Computed values

| formula | space group | system | functional | remark | total energy with respect to the NaCl-type structure [meV/atom] |
|---|---|---|---|---|---|
| cubic YSe | #216 | - | LDA | doubtful: it includes the strain energy of another functional's geometry | 532.1 |
| wurtzite LiCl | - | - | r2SCAN | doubtful: it includes the strain energy of another functional's geometry | 3.77 |
| α-GeS | - | - | r2SCAN+rVV10 | - | -99.17 |
| zinc-blende ZnSe | #216 | input structure in space group R3m | r2SCAN | - | -318.6 |
| KAt | F-43m | - | r2SCAN | - | 135.7 |
| hexagonal USb | #194 | wurtzite starting geometry | PET-OMat-S (machine-learned potential) | - | 437.4 |
| hexagonal NpN | #194 | - | HSE06 | doubtful | 359.6 |
| BiTe | P4/mmm | - | optB86b-vdW | doubtful: it includes the strain energy of another functional's geometry | 2.77 |